{"compound": "AlGaInSb3", "space_group": "P3m1, trigonal", "system": "(11-20)-oriented surface, thickness t = 8.9 Å", "method": "DFT-PBE", "remark": "doubtful: it includes the strain energy of another functional's geometry", "surface energy γ [J m-2]": 0.4}